Simulation summary

## SnSSe-on-PtSe2 bilayer with the SnSSe layer ordered S-Sn-Se upward, in the intermediate stacking midway between AbC AbC and AbC BcA, sites lettered from the bottom, anions in capitals, strained to a common lattice
HSE06-D3(BJ) on r2SCAN+rVV10 geometries results
remark: not checked against measurements
ΔV (top vacuum − bottom vacuum): 345.2 mV

## the product complex of the gas-phase ligand exchange PtH(CH3)(CO)2 + BH3 → PtH2(CO)2 + BH2CH3, singlet
ωB97M-V//ωB97X-D3(BJ) results
remark: not checked against measurements
ΔH_298 with respect to the isolated reactants: -102.1 kJ/mol

## rearranged form of bare C54-TiSi2(001), after adsorbing 3.8 S per nm², reaction 1/2 S2(g) → S(surface), 1.57 nm² cell
r2SCAN+rVV10 results
remark: not checked against measurements; a rebuilt layer, which a real surface needn't reach
mean differential reaction energy over the range from zero to this coverage: -2.86 eV
mean energy change of the reaction on going from 0.6 nm⁻² to this coverage: -2.83 eV

## beta-Si3N4, substitutional Bi impurity at the Si site, charge -1, Bi relaxed off the site, like an interstitial beside a vacancy, no free-carrier scattering, 1e20 defects/cm³, averaged over directions
PBEsol (partly with r2SCAN force constants) + T-matrix and Boltzmann transport results
remark: the same calculation in r2SCAN missed its lab check on dopants that give free carriers; the defect's scattering is probably a little low; this method makes the pure crystal's conductivity far too high
lattice contribution to the thermal conductivity at 200 K: 51.3 W/(m·K)
lattice contribution to the thermal conductivity at 400 K: 38.0 W/(m·K)
lattice contribution to the thermal conductivity at 600 K: 30.2 W/(m·K)

## aqueous MoO2(OH)-OMoO2OH + HCl reaction (Mo–O cleavage, MoO3 cluster model), 3 further explicit waters, etchant at 1 mol/L, its parts already together, a path on which the metal first binds the new group
ωB97M-V/C-PCM//B3LYP-D4 results
remark: this method missed its lab check; the change with temperature is unreliable; the metal has fewer neighbors than in many solids, so may react far more easily than its film; the metal may hold too few waters; ωB97M-V's barriers on metals are below measured ones; forms with a further bridge, which can be much lower, were left out
log₁₀(k_TST/s⁻¹) per bond (80 °C, [preassociated etchant] = 1 M): 8.3

## CuAl2 (space group I4/mcm, No. 140), vacancy-mediated vanadium diffusion, on Al's site, paired with a vacancy of Al
RPBE on r2SCAN geometries results
remark: the same calculation in r2SCAN missed its lab check; an upper bound
activation energy of diffusion at a fixed vacancy concentration: 0.63 eV

## tetragonal perovskite PbTiO3, substitutional Pd impurity at the Pb site
r2SCAN with HSE06 band edges + a polaron self-interaction correction results
remark: less sure for a partly filled d or f shell; the host's gap is unsure
donor level (+/0) above Ev: 0.36 eV
donor level (+/0) below Ec: 2.69 eV

## dissociative electron attachment to gas-phase HfCl3(NH3) giving HfCl2(NH3)⁻ (a weakly bound complex of fragments) + Cl
ωB97M-V//ωB97X-D3(BJ) results
remark: not checked against measurements
0 K thermochemical threshold energy: 4.63 eV

## H in place of one Ru atom 4.2 Å below the Al/Ru-terminated RuAl(110) surface, H sits at the side of the vacancy, whose formation is included
rev-vdW-DF2 results
remark: this method missed its lab check on pure metals
substitutional formation energy of H on the Ru site relative to ½ H2(g) and bulk Ru: 1.54 eV

## GaN (P63mc) with Sb on 6.25% of the N sites (2.7×10²¹ cm⁻³), periodic array of neutral dopants, at the undoped r2SCAN lattice, no spin-orbit coupling
HSE06 on r2SCAN geometries results
remark: not checked against measurements
conduction-band velocity normalised to the undoped value, after correction for supercell folding, at the energy to which one electron per dopant would fill the band: 0.95
unfolded conduction band (CB) weight at the Fermi level for an electron density equal to the dopant density: 52 %
Sb character of the CB (at EF for 1 e⁻ per dopant): 0.7 %
conduction-band character from the original atom on the dopant site before substitution, at the one-electron-per-dopant Fermi level: 4.1 %

## Ti3SiC2 (space group P63/mmc, No. 194), vacancy-mediated Re diffusion, on Si's site, paired with a vacancy of Si
DFT (r2SCAN) results
Bader atomic charge of rhenium in the transition-state configuration: -1.44 e
magnetic moment of Re at the transition state: 0 μB
relaxation volume at the saddle point: 1.4 Å³
minimum Re-Ti distance at the transition state: 2.42 Å
minimum Re-Si distance at the transition state: 2.51 Å

## clean Ag(111), ordered monolayer of the phosphonic acid C11H25O4P (R-PO(OH)2 → RPO3H* + ½ H2, R = 11-hydroxyundecyl), 3.97 molecules per nm², 2 per cell
r2SCAN+rVV10 on rev-vdW-DF2 geometries results
remark: not checked against measurements
per-molecule reaction energy ΔEr (from the uncoated surface and gaseous reactant, ΔEr < 0 favorable): -2.34 eV
substrate workfunction (WF) before SAM deposition: 4.55 eV